Ga5Al3Sb8 (space group Cm), Te replacing Sb (Te_Sb) (site 2 of 8), 1-in-24 replacement
functional: PET-MAD-S 1.6+D3(BJ) (machine-learned potential)
substitution energy E_sub: 0.00 eV

MgCr3Fe2O8 (space group R3m), neutral Fe vacancy (4-fold site), 28-atom cell
functional: r2SCAN
average displacement of first-nearest-neighbor atoms away from the defect site: 0.125 Å
maximum atomic displacement in the host lattice: 0.184 Å

MgCd3Zn2S6, slab cut parallel to the (10-10) plane, ~12 Å thick ({11-20} of the parent hexagonal lattice), outermost S replaced by Se
functional: HSEsol
valence band maximum below the vacuum level: 6.79 eV

RbLiCrO4 (space group P31c), neutral missing Rb atom (v_Rb), 42-atom supercell
functional: optB88-vdW
total magnetic moment per cell: 0.999 Bohr magnetons
maximum local spin moment: 0.068 Bohr magnetons

SbP (space group R3m), atomically thin sheet, 1L
functional: TPSS
remark: doubtful
EA: 3.46 eV

La2RhSn4 (space group Amm2), (010)-oriented surface, slab thickness = 4.6 Å
functional: PBEsol
density of states within about 0.2 eV of the Fermi energy: 0.621 states/eV per atom

Sr2RuH6 (space group Fm-3m)
functional: r2SCAN
formation energy from the elements: -0.70 eV/atom

HfMo2Ga2 (space group P4/mbm), (100)-oriented surface, slab thickness = 10.3 Å
functional: vdW-DF3-opt1
remark: doubtful: it includes the strain energy of another functional's geometry
γ_surf: 2.73 J/m^2